- ordered Cd₀.₆₂₅Hg₀.₂₅Zn₀.₁₂₅Se [Cm], I(Se) (site 2 of 8), with 6.25% iodine: DFT-PBEsol lattice parameter along the a axis 15.92 angstrom, cell length b 4.306 angstrom, unit-cell edge length c 14.92 angstrom, mean dopant-site bond length (CN = 4) 3.016 angstrom, relative change in mean atomic volume 2.628 %
- wurtzite AlSb, (10-10) facet, t_film = 15.1 Å: PBE+D2 conduction band minimum below the vacuum level 3.84 eV; vs observed: AlSb (zincblende, F-43m): electron affinity 3.65 eV